Calculated properties

Task: estimate the PBEsol result for the anatase polymorph of TiO2 with 1 O-site vacancy and substitution of 2 Ti by Al per 8 formula units (lowest arrangement found, (001) film at -2% biaxial strain, space group P-1, the ideal anatase cell's axes a ≤ b, single domain at 0 K and fixed strain) (remark: the same calculation in r2SCAN+rVV10 missed its lab check; the anatase cell is partly reconstructed; functionals give different forms of the anatase cell; its symmetry isn't settled).
Answer: mean static permittivity 19.1, static permittivity normal to the film 18.9, static permittivity along a 16.6, static permittivity along b 21.7 and static permittivity along c 19.0

Task: estimate the LDA result for monoclinic (P21/c) ZrO2 with Ga on 6.25% of the cation sites and compensating vacancies on 1.56% of the O sites (clamped to the polar phase's (001) plane at +1% biaxial strain, in its own lowest orientation, one quasi-random Zr30Ga2O63 cell) (remark: not checked against measurements).
Answer: mean static permittivity (at fixed strain) 19.0, static permittivity normal to the film (at fixed strain, with its long axis in the film's plane and its twofold axis in the film's plane) 21.7, mean optical permittivity 5.21, lowest principal static permittivity (at fixed strain) 16.0, middle principal static permittivity (at fixed strain) 19.3 and highest principal static permittivity (at fixed strain) 21.7

Q: What does PBEsol give for the anatase polymorph of TiO2 doped substitutionally with 1 Be (for Ti) and interstitially with 2 H per 8 formula units (most stable ordering identified (P1), optimized at zero stress, undistorted anatase axes labeled so that a ≤ b, single-domain state at 0 K and fixed strain) (remark: the same calculation in r2SCAN+rVV10 missed its lab check)?
A: The mean static permittivity is 37.1, the static permittivity along a is 37.0, the static permittivity along b is 50.0 and the static permittivity along c is 24.3.

Task: estimate the r2SCAN+rVV10 with PBEsol's Born charges and ε∞ result for rock-salt MgO with 4 Be for Mg in 16 formula units (one quasi-random cell, stress-free, space group P1, pseudocubic axes a ≤ b ≤ c, single domain at 0 K and fixed strain) (remark: this method missed its lab check; r2SCAN+rVV10 misses the rise in permittivity seen in real (Be,Mg)O films).
Answer: mean static permittivity 9.60, static permittivity along a 9.22, static permittivity along b 9.64 and static permittivity along c 9.95

Task: estimate the PBEsol result for polar orthorhombic (Pca21) Hf0.5Zr0.5O2 with La on 12.5% of the cation sites and compensating vacancies on 3.12% of the O sites (unstressed, disorder represented by a single Hf14Zr14La4O62 quasirandom cell).
Answer: mean static permittivity (at fixed strain) 27.9, static permittivity along the long axis a (at fixed strain) 24.1, static permittivity along b (at fixed strain) 27.6 and static permittivity along the polar axis c (at fixed strain) 32.0

Q: What does PBEsol give for the tetragonal (P42/nmc) phase of HfO2 doped with Ba on 3.12% of cation sites, with 1.56% of the O sites vacant for charge compensation (on a (001) polar-phase template at +1% epitaxial strain, in its own energetically favored orientation, one Hf31BaO63 quasirandom configuration) (remark: the same calculation in r2SCAN+rVV10 missed its lab check; the tetragonal cell is distorted, and is tetragonal only on average)?
A: The mean static permittivity (at fixed strain) is 35.6, the static permittivity normal to the film (at fixed strain, with its fourfold axis in the film's plane) is 40.2, the lowest principal static permittivity (at fixed strain) is 26.1, the middle principal static permittivity (at fixed strain) is 34.5 and the highest principal static permittivity (at fixed strain) is 46.3.

Task: estimate the LDA result for polar orthorhombic (Pca21) HfO2 with Zn on 9.38% of the cation sites and compensating vacancies on 4.69% of the O sites (unstressed, disorder represented by a single Hf29Zn3O61 quasirandom cell).
Answer: mean static permittivity (at fixed strain) 22.5, static permittivity along the long axis a (at fixed strain) 19.6, static permittivity along b (at fixed strain) 23.6 and static permittivity along the polar axis c (at fixed strain) 24.3

Q: What does LDA give for polar orthorhombic (Pca21) Hf0.5Zr0.5O2 with Ce on 6.25% of the cation sites ((001) film at -2% biaxial strain, one quasi-random Hf15Zr15Ce2O64 cell) (remark: not checked against measurements)?
A: The mean static permittivity (at fixed strain) is 22.8, the static permittivity normal to the film (at fixed strain) is 24.5, the mean optical permittivity is 5.50, the static permittivity along the long axis a (at fixed strain) is 19.8, the static permittivity along b (at fixed strain) is 24.1 and the static permittivity along the polar axis c (at fixed strain) is 24.5.